{"formula": "ordered CsMg0.5Cd0.5As0.25P0.75", "sg": "Fmm2", "xc": "WC", "remark": "doubtful: it includes the strain energy of another functional's geometry", "energy relative to the composition-weighted average of Cs2MgCdP2 and Cs2MgCdAs2 in their P-4m2 forms [meV atom⁻¹]": 1.738}